First-principles data

rev-vdW-DF2 predicts that a bilayer of WSSe (S-W-Se from the bottom) on WSSe (Se-W-S from the bottom) midway between AbA BcB and AbA CaC stacking (under a vertical pressure of 1 GPa, sites lettered from the bottom, anions in capitals) (remark: not checked against measurements; sensitive to the choice of valence shells) has an energy (enthalpy) relative to AbA BcB stacking of 23.09 meV per unit cell and an interlayer spacing between the facing atomic planes of 3.006 Å.